Calculated properties

Within Boltzmann equation in PET-MAD, on a structure that the potential relaxed and DFT didn't, MgSi8C8 (P-3m1, no. 164) (temperature: 300) is found to have a relative coherence contribution to the lattice thermal conductivity at 300 K (BTE, machine-learned potential) of 0.25 %, a 4ph share of the total scattering rate of heat-carrying phonons at 300 K (phonon BTE with an ML potential) of 3.1 %, a phonon mean free path at 50% cumulative lattice thermal conductivity at 300 K (BTE, machine-learning potential) of 111.3 nm, a lattice contribution to the a-axis thermal conductivity at 300 K (MLFF + BTE) of 137.97 W/(m K), a bb component of the lattice thermal conductivity tensor at 300 K (BTE with MLIP force constants) of 137.97 W/(m K) and a c-axis lattice thermal conductivity at 300 K from the Boltzmann transport equation with a machine-learned potential of 55.06 W/(m K). Within Boltzmann equation in PET-MAD, on a structure that the potential relaxed and DFT didn't, TaAgS3 (Cmcm, no. 63) (temperature: 300) is found to have a relative coherence contribution to the lattice thermal conductivity at 300 K (BTE, machine-learned potential) of 2.72 %, a 4ph share of the total scattering rate of heat-carrying phonons at 300 K (phonon BTE with an ML potential) of 17.1 %, a phonon mean free path at 50% cumulative lattice thermal conductivity at 300 K (BTE, machine-learning potential) of 17.8 nm, a lattice contribution to the a-axis thermal conductivity at 300 K (MLFF + BTE) of 7.38 W/(m K), a bb component of the lattice thermal conductivity tensor at 300 K (BTE with MLIP force constants) of 1.72 W/(m K) and a c-axis lattice thermal conductivity at 300 K from the Boltzmann transport equation with a machine-learned potential of 7.94 W/(m K). Zn2PdV2O8 (P-1) (temperature: 300) was studied in Boltzmann equation in PET-MAD, on a structure that the potential relaxed and DFT didn't, where its relative coherence contribution to the lattice thermal conductivity at 300 K (BTE, machine-learned potential) equals 4.89 %, its 4ph share of the total scattering rate of heat-carrying phonons at 300 K (phonon BTE with an ML potential) equals 7.8 %, its phonon mean free path at 50% cumulative lattice thermal conductivity at 300 K (BTE, machine-learning potential) equals 37.5 nm, its lattice contribution to the a-axis thermal conductivity at 300 K (MLFF + BTE) equals 7.07 W/(m K), its bb component of the lattice thermal conductivity tensor at 300 K (BTE with MLIP force constants) equals 5.66 W/(m K) and its c-axis lattice thermal conductivity at 300 K from the Boltzmann transport equation with a machine-learned potential equals 4.60 W/(m K). As measured, SnO2 (rutile, P42/mnm) has a thermal conductivity of 55 W/(m K) (in the basal plane). As measured, SnO2 (tetragonal, P42/mnm) has a thermal conductivity of 51.4 W/(m K) (single crystal, along c, 298 K, laser flash). Within Boltzmann equation in PET-MAD, on a structure that the potential relaxed and DFT didn't, SnO2 (P2/m) (temperature: 300) is found to have a relative coherence contribution to the lattice thermal conductivity at 300 K (BTE, machine-learned potential) of 2.86 %, a 4ph share of the total scattering rate of heat-carrying phonons at 300 K (phonon BTE with an ML potential) of 4.4 %, a phonon mean free path at 50% cumulative lattice thermal conductivity at 300 K (BTE, machine-learning potential) of 43.6 nm, a lattice contribution to the a-axis thermal conductivity at 300 K (MLFF + BTE) of 12.83 W/(m K), a bb component of the lattice thermal conductivity tensor at 300 K (BTE with MLIP force constants) of 34.01 W/(m K) and a c-axis lattice thermal conductivity at 300 K from the Boltzmann transport equation with a machine-learned potential of 12.99 W/(m K). Within Boltzmann equation in PET-MAD, on a structure that the potential relaxed and DFT didn't, TiBeCu2Se4 (I-4, no. 82) (temperature: 300) is found to have a relative coherence contribution to the lattice thermal conductivity at 300 K (BTE, machine-learned potential) of 2.71 %, a 4ph share of the total scattering rate of heat-carrying phonons at 300 K (phonon BTE with an ML potential) of 18.8 %, a phonon mean free path at 50% cumulative lattice thermal conductivity at 300 K (BTE, machine-learning potential) of 74.9 nm, a lattice contribution to the a-axis thermal conductivity at 300 K (MLFF + BTE) of 3.11 W/(m K), a bb component of the lattice thermal conductivity tensor at 300 K (BTE with MLIP force constants) of 3.11 W/(m K) and a c-axis lattice thermal conductivity at 300 K from the Boltzmann transport equation with a machine-learned potential of 3.39 W/(m K). TaCu2LiSe4 (P-42m, no. 111) (temperature: 300) was studied in Boltzmann equation in PET-MAD, on a structure that the potential relaxed and DFT didn't, where its relative coherence contribution to the lattice thermal conductivity at 300 K (BTE, machine-learned potential) equals 1.32 %, its 4ph share of the total scattering rate of heat-carrying phonons at 300 K (phonon BTE with an ML potential) equals 20.2 %, its phonon mean free path at 50% cumulative lattice thermal conductivity at 300 K (BTE, machine-learning potential) equals 68.9 nm, its lattice contribution to the a-axis thermal conductivity at 300 K (MLFF + BTE) equals 6.01 W/(m K), its bb component of the lattice thermal conductivity tensor at 300 K (BTE with MLIP force constants) equals 6.01 W/(m K) and its c-axis lattice thermal conductivity at 300 K from the Boltzmann transport equation with a machine-learned potential equals 2.34 W/(m K). Within Boltzmann equation in PET-MAD, on a structure that the potential relaxed and DFT didn't, Co3YO6 (Cm, no. 8) (temperature: 300) is found to have a relative coherence contribution to the lattice thermal conductivity at 300 K (BTE, machine-learned potential) of 0.68 %, a 4ph share of the total scattering rate of heat-carrying phonons at 300 K (phonon BTE with an ML potential) of 3.1 %, a phonon mean free path at 50% cumulative lattice thermal conductivity at 300 K (BTE, machine-learning potential) of 47.1 nm, a lattice contribution to the a-axis thermal conductivity at 300 K (MLFF + BTE) of 42.73 W/(m K), a bb component of the lattice thermal conductivity tensor at 300 K (BTE with MLIP force constants) of 40.20 W/(m K) and a c-axis lattice thermal conductivity at 300 K from the Boltzmann transport equation with a machine-learned potential of 20.32 W/(m K). Within Boltzmann equation in PET-MAD, on a structure that the potential relaxed and DFT didn't, CdP4 (P2_1/c, no. 14) (temperature: 300) is found to have a relative coherence contribution to the lattice thermal conductivity at 300 K (BTE, machine-learned potential) of 11.13 %, a 4ph share of the total scattering rate of heat-carrying phonons at 300 K (phonon BTE with an ML potential) of 13.3 %, a phonon mean free path at 50% cumulative lattice thermal conductivity at 300 K (BTE, machine-learning potential) of 3.0 nm, a lattice contribution to the a-axis thermal conductivity at 300 K (MLFF + BTE) of 0.86 W/(m K), a bb component of the lattice thermal conductivity tensor at 300 K (BTE with MLIP force constants) of 1.50 W/(m K) and a c-axis lattice thermal conductivity at 300 K from the Boltzmann transport equation with a machine-learned potential of 1.23 W/(m K).